First-principles data

Crystal, System, Method, Remark, Result
"In-Ga-Zn oxide (amorphous, 1:1:2 metal atomic ratio)", "O atom (bonded to 2 Ga and 1 Zn; 3.73 Å from the defect) at interstitial H (charge +1; as a hydroxyl; nearest metals Zn at 2.6 Å, In at 2.6 Å, In at 2.8 Å, Zn at 2.8 Å and Ga at 3.0 Å)", LAK on r2SCAN geometries, such values missed their lab check; a learned potential made the glass, oxygen-17 quadrupolar coupling C_Q 4.60 MHz
"InGaZnO4 (amorphous, quench rate = 270 K/ps)", "O atom (neighbours Ga at 1.83 Å (which has 4 O), Ga at 1.85 Å (4 O), In at 2.30 Å (3 O); 2.96 Å from the defect) at an O vacancy holding one H (charge -1; as H on metal; the missing O was bonded to 2 In and 1 Zn; nearest metals In at 1.9 Å, In at 2.0 Å, In at 2.6 Å, Ga at 3.2 Å and Ga at 3.3 Å)", r²SCAN, "such values missed their lab check; a learned potential made the glass; metals trap two of the electrons, and in HSE06 such forms are almost never as stable as charge +1; includes a lasting rearrangement of the glass", oxygen-17 quadrupolar coupling C_Q 5.49 MHz; quadrupole asymmetry parameter η 0.68
"In-Ga-Zn oxide (amorphous, 4:1:1 metal atomic ratio)", "O atom (bonded to 2 In and 2 Zn at 1.97 to 2.29 Å), defect-free, melt-quenched sample 2", r²SCAN, "such values missed their lab check; a learned potential made the glass; the sign means little, as η is near 1", oxygen-17 quadrupolar coupling C_Q -3.19 MHz; quadrupole asymmetry parameter η 0.95
"In-Ga-Zn oxide (amorphous, 3:1:2 metal atomic ratio)", "O atom (bonded to 2 In and 2 Zn; 3.36 Å from the defect) at an O vacancy holding one H (charge -1; as H on metal; the missing O was bonded to 1 In, 1 Ga and 2 Zn; nearest metals Zn at 1.9 Å, Ga at 1.9 Å, Zn at 2.4 Å, In at 3.2 Å and Ga at 3.4 Å)", r²SCAN, "such values missed their lab check; a learned potential made the glass; it may ionize in a larger cell; metals trap two of the electrons, and in HSE06 such forms are almost never as stable as charge +1", oxygen-17 quadrupolar coupling C_Q -1.53 MHz; quadrupole asymmetry parameter η 0.69